Calculated properties

InGa3Al2N6 (R3), +3% biaxial strain in the (0001) plane / DFT-LDA / effective mass of electrons: 0.18 m₀
L10 NiCu, under uniaxial strain of +1% in the [110] direction, other dimensions fixed / optB88-vdW / average v_F: 2.739 10⁵ m/s / E_strain: 0.924 meV atom⁻¹ / uniaxial stress (+ tensile, − compressive): 2.296 GPa
Zr₂PbO₃ (#187), P = 3 GPa / GGA-PBEsol / lattice parameter a: 3.108 Å / c-axis lattice parameter: 9.914 Å / density ρ: 8.763 g/cc / ⟨d_NN⟩: 2.306 Å / shortest center-to-vertex distance in the Pb coordination polyhedron: 2.913 Å / maximum first-shell Pb–neighbour separation r_max: 3.108 Å
NaPbAs (#129) / SevenNet-0 (machine-learned potential) (remark: doubtful: it relaxed to a cell whose proportions differ from the given one's by over 8%) / cell volume per atom: 28.7 Å^3/atom
In₂Te₃, sheet / MACE-MPA-0 (machine-learned potential) / lowest Γ-point phonon frequency excluding acoustic modes (imaginary reported as negative): -48.70 cm^-1
HgCd₂S₂Se (#156) / DFT-LDA / single-crystal elastic constant C44: 14.08 GPa
Ge₃Si₃N₈ (#5), -3% uniaxial strain parallel to [001] / DFT-LDA / calculated E_gap: 2.94 eV
ScNb₃Al₁₂ (#99), at the lattice parameters of ScHf₃Al₁₂ / GGA-PBE / electronic density of states near the Fermi level (within about 0.4 eV): 0.370 states/eV per atom
WMo₃S₄Te₄ (#6), biaxial ε_∥ = -3%, (001) plane / HSE06@PBE / calculated minimum vertical band gap: 1.318 eV
Mg₂PtGa (#216) / r²SCAN / electronic density of states near the Fermi level (within about 0.2 eV): 0.248 states/eV per atom / average v_F: 10.60 10⁵ m/s
Ni4TiGeO8 (F-43m), +0.75% biaxial strain in the (111) plane / PET-OMat-S (machine-learned potential) / E_strain: 1.071 meV atom⁻¹ / average of the two in-plane principal stresses (tension taken as positive): 2.163 GPa
SnGe₅ (#156) / MACE-MPA-0 (machine-learned potential) / cell volume per atom: 25.2 Å^3/atom